rev-vdW-DF2//r2SCAN+rVV10 predicts that Mo(CO)6 adsorbed on a full inhibitor layer of HCOOH (bound by HCOOH → CHO2* + ½ H2; 5.6 per nm²) on bare TiN(100) surface (1.78 nm² surface unit cell) (remark: not checked against measurements; its electronic state is in doubt) has an E_ads of the molecule (negative = bound) of -0.24 eV.
optB88-vdW//r2SCAN+rVV10 predicts that (cyclopentadienyl)trimethoxohafnium adsorbed on a full inhibitor layer of (dimethylamino)trimethylsilane (bound by SiMe3(NMe2) + H* → SiC3H9* + C2H7N; 2.5 per nm²) on a-HfO2 with a surface OH coverage of 6.7 per nm² (1.19 nm² surface unit cell) (remark: not checked against measurements; one patch of a glass that a learned potential made) has an E_ads of the molecule (negative = bound) of -1.16 eV.
optB88-vdW//r2SCAN+rVV10 predicts that bis(ethylcyclopentadienyl)ruthenium adsorbed on a full inhibitor layer of thiophene (bound by thiophene → C4H3S* + ½ H2; 4.7 per nm²), less one molecule per cell, on bare Cu(111) (1.48 nm² cell) (remark: not checked against measurements) has an E_ads of the molecule (negative = bound) of -1.11 eV.
optB88-vdW//r2SCAN+rVV10 predicts that diethylzinc adsorbed on a full inhibitor layer of aniline (bound by aniline + OH* → C6H6N* + H2O; 4.5 per nm²), less one molecule per cell, on a-Al2O3 with a surface OH coverage of 7.2 per nm² (1.11 nm² surface unit cell) (remark: not checked against measurements; crowded by its periodic images; one patch of a glass that a learned potential made; the slab has a lower form) has an E_ads of the molecule (negative = bound) of -0.70 eV.
optB88-vdW//r2SCAN+rVV10 predicts that bis(hexafluoroacetylacetonato)copper adsorbed on a full inhibitor layer of aniline (bound by aniline → C6H6N* + ½ H2; 1.9 per nm²), less one molecule per cell, on bare ruthenium(0001) (1.57 nm² surface unit cell) (remark: not checked against measurements) has an E_ads of the molecule (negative = bound) of -3.46 eV.
optB88-vdW//r2SCAN+rVV10 gives (diisopropylamino)silane adsorbed on a full inhibitor layer of butanethiol (bound by BuSH → C4H9S* + ½ H2; 6.1 per nm²), less one molecule per cell, on bare W(110) (1.48 nm² cell) (remark: not checked against measurements; the reference layer relaxed to a lower form) an E_ads of the molecule (negative = bound) of -0.69 eV.
optB88-vdW//r2SCAN+rVV10 gives H2 adsorbed on amorphous Si3N4 with 4.3 NH2 and 4.3 NH per nm², carrying the product of N-H* + MoO2(acac)2 → N-MoO2(acac)* + Hacac (2.33 nm² surface unit cell) (remark: not checked against measurements; one patch of a glass that a learned potential made; the precursor's own reaction is doubtful; the reference surface relaxed to a lower form; the slab has a lower form) an E_ads of the molecule (negative = bound) of -0.08 eV.
r2SCAN+rVV10 gives MoCl5 adsorbed on a full inhibitor layer of (dimethylamino)dimethyl(3,3,3-trifluoropropyl)silane (bound by SiMe2(C2H4CF3)(NMe2) → SiC7H15NF3* + ½ H2; 2.0 per nm²) on bare molybdenum(110) (1.54 nm² surface unit cell) (remark: not checked against measurements; the adsorbed precursor is ionized, so this holds only at about one per cell) an E_ads of the molecule (negative = bound) of -2.24 eV.
HSE06-D3(BJ)//r2SCAN+rVV10 predicts that Mo(CO)6 adsorbed on hydroxylated rutile SnO2(110) carrying 4.7 terminal OH per nm² and 4.7 bridging OH per nm² (1.29 nm² surface unit cell) (remark: not checked against measurements; sensitive to the slab's thickness) has an E_ads of the molecule (negative = bound) of -0.52 eV.
r2SCAN+rVV10 gives (cyclopentadienyl)tris(dimethylamido)hafnium adsorbed on a full inhibitor layer of CF3COOH (bound by CF3COOH + OH* → C2O2F3* + H2O; 3.4 per nm²), less one molecule per cell, on a-SiO2 with a surface OH coverage of 4.1 per nm² (1.45 nm² surface unit cell) (remark: not checked against measurements; one patch of a glass that a learned potential made; the slab has a lower form) an E_ads of the molecule (negative = bound) of -0.80 eV.
r2SCAN+rVV10 predicts that H2O adsorbed on a full inhibitor layer of bis(dimethylamino)dimethylsilane (bound by SiMe2(NMe2)2 → SiC6H17N2* + ½ H2; 1.2 per nm²) on bare platinum(111) (1.67 nm² surface unit cell) (remark: this method missed its lab check on layers' densities and losses) has an E_ads of the molecule (negative = bound) of -0.56 eV.
rev-vdW-DF2//r2SCAN+rVV10 gives H2 adsorbed on amorphous MoO3 with 4.1 OH per nm² (a model of molybdenum's native oxide), carrying the product of O-H* + Mo(NtBu)2(NMe2)2 → O-Mo(NtBu)2(NMe2)* + HNMe2 (1.46 nm² surface unit cell) (remark: not checked against measurements; one patch of a glass that a learned potential made) an E_ads of the molecule (negative = bound) of -0.10 eV.
optB88-vdW//r2SCAN+rVV10 predicts that Mo(CO)6 adsorbed on clean (010) surface of orthorhombic NiSi (Pnma, b < a and b < c) (1.13 nm² surface unit cell) (remark: not checked against measurements; the slab has a lower form) has an E_ads of the molecule (negative = bound) of -1.03 eV.
RPBE//r2SCAN+rVV10 gives Mo(C6H6)2 adsorbed on bare cubic TaN(100), distorted (1.54 nm² cell) (remark: not checked against measurements; a lower, reacted state exists; a structure isn't fully relaxed; its electronic state is in doubt; the ideal slab's distortion is peculiar to this cell) an E_ads of the molecule (negative = bound) of 0.92 eV.
optB88-vdW//r2SCAN+rVV10 predicts that MoO2Cl2 adsorbed on (0001) surface of cobalt with all fcc hollow sites occupied by hydrogen atoms (0.84 nm² surface unit cell) (remark: not checked against measurements) has an E_ads of the molecule (negative = bound) of -0.51 eV.
rev-vdW-DF2//r2SCAN+rVV10 predicts that H2 adsorbed on wurtzite CoO(0001) with 5.7 bridging OH per nm² (a model of cobalt's native oxide), carrying the product of Ru(dmbd)(CO)3 → Ru(dmbd)(CO)2* + CO (1.40 nm² surface unit cell) (remark: not checked against measurements; this method nearly closes the oxide's gap) has an E_ads of the molecule (negative = bound) of -0.07 eV.
optB88-vdW//r2SCAN+rVV10 gives MoCl5 adsorbed on a full inhibitor layer of butanethiol (bound by BuSH + OH* → C4H9S* + H2O; 5.8 per nm²), less one molecule per cell, on hexagonal La2O3(0001) surface with a hydroxyl density of 10.0 OH/nm² (1.20 nm² surface unit cell) (remark: not checked against measurements; the slab has a lower form; the surface has many forms, and lower ones may exist) an E_ads of the molecule (negative = bound) of -1.04 eV.
ωB97M-V//r2SCAN+rVV10 gives H2 adsorbed on amorphous WO3 with 4.1 OH per nm² (a model of tungsten's native oxide), carrying the product of MoO2(acac)2 → MoO2(acac)* + acac* (1.46 nm² surface unit cell) (remark: not checked against measurements; one patch of a glass that a learned potential made; the precursor's own reaction is doubtful) an E_ads of the molecule (negative = bound) of -0.08 eV.
HSE06-D3(BJ)//r2SCAN+rVV10 predicts that (1-ethyl-1,4-cyclohexadiene)(ethylbenzene)ruthenium adsorbed on (0001)-oriented 4H-SiC whose topmost Si atoms each carry one chemisorbed H (0.98 nm² surface unit cell) (remark: not checked against measurements; crowded by its periodic images; on the hexagonally stacked one of this polytype's two terraces) has an E_ads of the molecule (negative = bound) of -0.93 eV.